Computed values

Crystal  Symmetry  Case  Functional  Remark  WF [eV]  measured
D019 trititanium aluminide (0001)  -  6.9-Å-thick slab  PBEsol  -  4.26  -
Hf1 S2 Se2 Ti1  Pm  2D form, 2 monolayers  LDA  doubtful  5.64  -
indium antimonide  P4/nmm  2D form, 2 monolayers  PBE+D3(BJ)  -  4.62  InSb (zinc blende, F-43m): work function 4.77 eV
zinc-blende TlBi (110)  -  9.7-Å-thick slab  PBEsol  -  4.20  -